{"formula": "zinc oxide", "case": "substitutional indium on the zinc site complexed with a zinc vacancy, charge 0, spin 1/2, about C1 symmetry, nucleus: Zn with 4 O at 1.94 to 2.00 Å, 2.0 Å from the atom with the most spin", "xc": "HSE06", "⁶⁷Zn electric quadrupole coupling e²qQ/h [MHz]": 16.6, "electric field gradient asymmetry parameter": 0.41, "N↑ − N↓ in the atom's Voronoi cell [electrons]": 0.005, "l = 0 projected spin population in the atom's PAW sphere [electrons]": -0.005, "l = 1 component of the spin population in the atom's PAW sphere [electrons]": -0.006, "d-orbital spin population in the atom's PAW sphere [electrons]": 0.016}